Simulation summary

crystal; symmetry; case; theory; result
F1 Se1 Te1; P-1; atomically thin sheet, 1 layer; rVV10; "mean nearest-neighbor separation 2.439 Å; separation of the outermost nuclei along the surface normal 3.418 Å; length of lattice vector a 3.717 Å; unit-cell parameter b 7.256 Å"
Au5 Sc1(10-10) surface; P-62m; 17.3 Å film; r2SCAN meta-GGA; "mean nearest-neighbor separation 2.820 Å; separation of the film's two opposite outermost atomic planes 15.88 Å; closest atom–atom distance 2.665 Å"
Be1 Cs2 O2(0 1 0) surface; C2/m; 8.8 Å film; HSE06 hybrid DFT; "mean nearest-neighbor separation 2.021 Å; separation of the film's two opposite outermost atomic planes 6.417 Å; closest atom–atom distance 1.509 Å"
Au2 Ge1 Sb1(0 0 1) surface; Pmmn; 14.8 Å film; r2SCAN meta-GGA; "mean nearest-neighbor separation 2.714 Å; separation of the film's two opposite outermost atomic planes 13.18 Å; closest atom–atom distance 2.660 Å"